[RPBE//r2SCAN+rVV10] α-cristobalite SiO2(101) with 4.9 single silanols per nm², etch step (*O)3GeF + HCl(g) → (*O)2GeClF + *OH (HCl breaking the Ge-O back bond; Ge in place of the reacting Si atom), 1.63 nm² cell (remark: r2SCAN+rVV10 missed its lab check on barriers): forward barrier from the adsorbed state = 0.92 eV, TS energy relative to isolated reactants = 0.97 eV, back-reaction barrier = 0.56 eV, overall activation energy (maximum energy increase from any state to any subsequent state) = 0.97 eV